Calculated properties

| compound | space group | system | theory | (0001) out-of-plane strain [%] |
|---|---|---|---|---|
| NbWSe3Te | P3m1, #156 | +1.5% equibiaxial strain in (0001) | PBE+D3(BJ) | -0.612 |
| Li2NbBiO6 | R3, #146 | -1% equibiaxial strain in (0001) | DFT-PBEsol | 0.396 |